DD-PBE0 on HSE06 geometries run on BN (F-43m), vacancy of B next to interstitial H, charge +1, spin 3/2, about C3v symmetry, nucleus: B with 4 N at 1.55 to 1.56 Å, 3.12 Å from the atom with the most spin, mean of 3 alike (remark: a state with opposed spins is lower; not HSE06's ground state) finished: isotropic ¹¹B hyperfine coupling constant = -1.04 MHz, ¹¹B anisotropic hyperfine constant b (A∥ = a + 2b) = 0.47 MHz, ¹¹B quadrupolar coupling constant CQ = 0.26 MHz, atomic spin population (Voronoi partitioning) = 0.000 electrons